Computed values

crystal & space group & case & functional & remark & highest phonon wavenumber at q = 0 (without LO–TO splitting) [1/cm] \\
\hline
Be2Mg2SeTe3 & P-4m2 & on the lattice of Be2Mg2STe3 & MACE-MPA-0+D3(BJ) (machine-learned potential) & without LO-TO splitting & 510 \\
Al4P3Bi & R3m & - & DFT (PBEsol) & without LO-TO splitting & 428 \\
ZrHfNiSi3 & Amm2 & - & r2SCAN meta-GGA & without LO-TO splitting & 378 \\
B19 TiPt & Pmma & biaxial ε$_{∥}$ = +1%, (001) plane & MACE-MPA-0 (machine-learned potential) & without LO-TO splitting & 210 \\